DFT results

rSCAN predicts that MgYScAl in F-43m has a calculated Eg of 0.00 eV.
MACE-MPA-0 (machine-learned potential) gives Ru2Pt3Ag in P4/mmm (on the lattice of Ru2Ni3Ag) (remark: without LO-TO splitting) an ω_max(Γ) of 287 cm^-1.
vdW-DF3-opt2 gives Ag2CaSnCl6 in R3 (remark: doubtful) a directionally averaged hole effective mass (harmonic mean) of 1.698 m_0.
r2SCAN gives Hf2Zr3VN6 in P-62m a volume per atom of 11.5 Å³ per atom.